DFT results

We ran DFT-r2SCAN on ThGeSe (I4/mmm, no. 139) and found that its density ρ is 8.76 g cm⁻³, its cohesive energy of the solid is 5.57 eV/atom and its total DOS at the Fermi energy is 0.164 per eV per atom. In experiments on ThGeSe (P4/nmm), the density is 8.75 g/cm³ (experimental density).